Simulation summary

We ran PBEsol on HSE06 geometries on a N(O)-Ga(In) pair in bixbyite In2O3 (charge +3, spin 1, on the In site with 6 O at a mean 2.19 Å, about C1 symmetry, nucleus: In with 6 O at 2.09 to 2.44 Å, 3.3 Å from the atom with the most spin) (remark: the ground state is unsure; the isotropic part lacks core polarization) and found that its ¹¹⁵In isotropic hyperfine constant is 32.7 MHz and its anisotropic ¹¹⁵In hyperfine interaction constant b (A∥ = a + 2b) is 3.79 MHz. When a V(P)-N(P) pair in ZB InP (charge 0, spin 1/2, about C1 symmetry, nucleus: In with 3 P at 2.58 to 2.66 Å and 1 In at 3.24 Å, 4.24 Å from the atom with the most spin) is calculated with DD-PBE0 on HSE06 geometries (remark: this charge is never the stable one; the isotropic part lacks core polarization), the ¹¹⁵In isotropic hyperfine constant is 746 MHz and the anisotropic ¹¹⁵In hyperfine interaction constant b (A∥ = a + 2b) is 19.0 MHz.